compound; system; functional; remark; log10(k/s⁻¹) from the adsorbed state at 250 °C
amorphous HfO2 surface with an OH density of 6.7 nm⁻²; "reaction O-H* + Y(MeCp)3 → O-Y(MeCp)2* + MeCpH (Y(MeCp)3 = tris(methylcyclopentadienyl)yttrium) at a full inhibitor layer of butanethiol (bound by BuSH + OH* → C4H9S* + H2O; 3.3 per nm²), 10 Pa gas pressure, 1.19 nm² cell"; transition-state theory on HSE06-D3(BJ)//r2SCAN+rVV10; "not checked against measurements; a spectator ligand has slipped on or left its metal; a surface atom is drawn up, over an unknown barrier; an unconfirmed saddle; crowded by its periodic images; one patch of a glass that a learned potential made; with estimated vibrations"; -9.0
clean tungsten (110) surface; "reaction SiH(NMe2)3 → SiH(NMe2)2* + NMe2* (SiH(NMe2)3 = tris(dimethylamino)silane) at a full inhibitor layer of butanethiol (bound by BuSH → C4H9S* + ½ H2; 6.1 per nm²), 10 Pa gas pressure, 1.48 nm² cell"; transition-state theory on optB88-vdW//r2SCAN+rVV10; "not checked against measurements; from a constrained structure, not a true saddle; with estimated vibrations"; -84.8
amorphous SiO2 with 4.1 F per nm²; reaction MoOCl4 → MoOCl3* + Cl*, 1.45 nm² cell, gas at 10 Pa; transition-state theory on rev-vdW-DF2//r2SCAN+rVV10; "this method missed its lab check on sticking probabilities; one patch of a glass that a learned potential made; the slab has a lower form; with estimated vibrations"; -13.3
bare Cu(111); "reaction SiH3(NSi2H6) → SiH3* + NSi2H6* at a full inhibitor layer of butanethiol (bound by BuSH → C4H9S* + ½ H2; 6.1 per nm²), 1.48 nm² cell, gas at 10 Pa"; transition-state theory on rev-vdW-DF2//r2SCAN+rVV10; "not checked against measurements; an inhibitor lifts off the surface, over an unknown barrier; from a constrained structure, not a true saddle; includes a rearrangement of the surface; the inhibitors move aside, over an unknown barrier; with estimated vibrations"; -24.1